Calculated properties

A Fe substitutional on Mg (FeMg) in chalcopyrite magnesium silicon arsenide (space group I-42d, no. 122) (1 in every 10 substituted) was studied in PBEsol+SOC, where its total spin magnetic moment of the cell equals 3.997 μB, its highest spin moment of any atom equals 3.158 μB and its largest absolute orbital contribution to an atom's magnetic moment equals 0.054 μB.
Within r2SCAN, the (0001) facet of Sc2Ni6Si (space group P-3m1, no. 164) (10.6-Å-thick slab) is found to have a mean nearest-neighbour (NN) spacing of 2.348 Å, a slab thickness between the outermost nuclei of 8.655 Å and a smallest interatomic separation of 2.253 Å.
Within PET-OMat-S (machine-learned potential), V4W3Mn (space group P4/mmm, no. 123) is found to have a Hill shear modulus of 71.68 GPa, a VRH Young's modulus of 194.9 GPa, an elastic stiffness c11 of 366.9 GPa, an elastic stiffness c12 of 165.7 GPa, an elastic stiffness c13 of 163.8 GPa and an elastic stiffness c33 of 366.2 GPa.
Within OFR2, a neutral missing Nb atom (VNb) in Sr2NbO4 (space group I4/mmm, no. 139) (35-atom supercell, referenced to the pure elements) (remark: doubtful: it includes the strain energy of another functional's geometry) is found to have an E_f of 0.99 eV.
Sr2LaF8 (space group Immm, no. 71) was studied in r2SCAN+SOC (remark: doubtful: it includes the strain energy of another functional's geometry), where its E_f equals -3.88 eV atom⁻¹.
A (100)-oriented slab of Sc2Se (approx. thickness 7 Å, Ag instead of the outermost Sc) was studied in PBEsol, where its electron work function equals 4.17 eV.
Al8Si (space group I4/mmm, no. 139) was studied in HSE12, where its calculated bandgap equals 0.00 eV.
Within HSE12s, a two-dimensional crystal of YFBr2 (space group P63/mmc, no. 194) (thickness of 2 layers) is found to have a calculated minimum direct band gap of 5.295 eV.